Simulation summary

Al₅Fe₆Mn, (010)-oriented film, about 12 Å thick ({110} on the underlying cubic axes)
functional: mBEEF
remark: doubtful
workfunction: 4.77 eV

BaSSe₂ (No. 113), (100) surface, 7.1 Å film
functional: HSE03
computed minimum direct band gap: 2.103 eV

CuPt₇ (No. 225), tin incorporated on the copper sublattice, 25% Sn
functional: DFT-HSE06
remark: doubtful
DOS within ~0.4 eV of EF: 0.834 states/eV per atom

TiV3 (Fm-3m), neutral V-on-Ti antisite, 32-atom cell
functional: HSE03
DOS within ~0.4 eV of EF: 1.431 states/eV per atom

Ca4Au5In (P4/mmm)
functional: optPBE-vdW
DOS within ~0.4 eV of EF: 0.543 states/eV per atom

TlCdSbBr6 (P312), neutral H interstitial, 27-atom cell
functional: DFT (LDA)
total magnetization of the cell: 1 μB
max. atomic spin moment ms: 0.331 μB

Li2ZnGeO4 (Pmn21)
functional: DFT-r2SCAN
average volume per atom: 10.7 A^3/atom

Ga2AlAs3 (P3m1)
functional: DFT-HSE06
computed widest DOS gap near the Fermi level EF: 1.696 eV
computed gap between the highest occupied and lowest unoccupied levels: 1.696 eV

V2Ru (P-3m1), (0001) surface, 13.3 Å film
functional: r2SCAN+D3(BJ)
workfunction: 3.95 eV

OSc₃ (No. 182), neutral scandium vacancy, 24-atom cell, O-rich
functional: mBEEF
remark: doubtful: it includes the strain energy of another functional's geometry
E_f: -0.15 eV

GeHf₃O₈ (No. 121), indium incorporated on the hafnium sublattice (8-fold site), 1 in 12
functional: DFT-PBEsol
computed widest DOS gap near the Fermi level EF: 4.176 eV
computed gap between the highest occupied and lowest unoccupied levels: 0.000 eV

Br₆PbRb₄ (No. 167), selenium incorporated on the bromine sublattice, 8.33% Se
functional: BLYP
computed widest DOS gap near the Fermi level EF: 3.055 eV
computed gap between the highest occupied and lowest unoccupied levels: 0.155 eV

Ca2TeF2 (Fmmm)
functional: PET-MAD-S 1.6 (machine-learned potential)
bulk modulus B0: 57 GPa

CaAg4Bi (F-43m)
functional: PET-MAD-S 1.6 (machine-learned potential)
average volume per atom: 21.4 A^3/atom

AgBa₄Ge (No. 15), (001) surface, 9.2 Å film
functional: rev-vdW-DF2
remark: doubtful: it includes the strain energy of another functional's geometry
surface energy σ: 0.50 J/m2

TiHfCN (P4/mmm), (110) surface, 8.8 Å film
functional: r2SCAN+rVV10
DOS within ~0.2 eV of EF: 0.218 states/eV per atom

NbRu3, (0001) film, about 9 Å thick
functional: DFT-HSE06
computed Eg: 0.00 eV

Föppl-structure LiO, bismuth incorporated on the lithium sublattice (site 2 of 2), 1 in 16
functional: DFT-PBEsol
energy of substitution: 0.51 eV

C₂MgMnO₆ (No. 148), fluorine incorporated on the oxygen sublattice, 1 in 18
functional: DFT-PBEsol
total magnetization of the cell: 14 μB
max. atomic spin moment ms: 4.322 μB

BiSbSe2Te (P21/m), sheet, 2 layers
functional: HSE06+D3
E_vac − E_CBM: 4.63 eV

Ga₅PdRh₄ (No. 123)
functional: DFT-r2SCAN
remark: doubtful: it includes the strain energy of another functional's geometry
formation energy: -0.68 eV per atom

V3C (Pmmn), (100) surface, 8.3 Å film
functional: DFT-r2SCAN
surface energy σ: 2.63 J/m2

LiReO3 (R3c), (11-20) surface, 10.1 Å film
functional: DFT-HSE06
workfunction: 4.94 eV

Al₆CuNi₃ (No. 156), zinc incorporated on the copper sublattice, 1 in 4
functional: DFT-HSE06
energy of substitution: 0.65 eV

Fe3Pd5 (Cmmm), neutral Fe vacancy (next to 2 Fe and 10 Pd), 32-atom cell
functional: DFT-r2SCAN
mean outward relaxation of the nearest neighbours around the defect: -0.014 angstrom
max. displacement of host atoms: 0.106 angstrom

MgSn₉Y₂ (No. 123), titanium incorporated on the yttrium sublattice, 1 in 4
functional: DFT-HSE06
DOS within ~0.4 eV of EF: 0.432 states/eV per atom

AgAu₂GeSr, (010)-oriented film, about 9 Å thick ({100} on the underlying tetragonal axes), with Pb for the outermost Ge
functional: DFT-r2SCAN
workfunction: 3.51 eV

chalcopyrite CuGaS₂
functional: AM05
computed widest DOS gap near the Fermi level EF: 1.056 eV
computed gap between the highest occupied and lowest unoccupied levels: 1.056 eV
measured: band gap 2.43 eV (chalcopyrite, direct)

BiIn₃Sn (No. 12), gallium incorporated on the indium sublattice (next to 3 Bi, 6 In and 3 Sn), 1 in 18
functional: DFT-PBEsol
change in average atomic volume: -1.176 %

B₂Ba₂CaSe₆ (No. 12)
functional: DFT-PBEsol
remark: doubtful
electron effective mass: 0.84 mₑ

CsFeI₄ (No. 1)
functional: r2SCANh
total magnetization of the cell: 20 μB
max. atomic spin moment ms: 3.845 μB

ordered Hf₀.₅Zr₀.₅NbSn (No. 107), neutral antisite niobium on the tin sublattice (next to 1 Hf, 4 Nb and 4 Zr), 30-atom cell, from the pure elements
functional: PET-MAD-S 1.6 (machine-learned potential)
E_f: 2.80 eV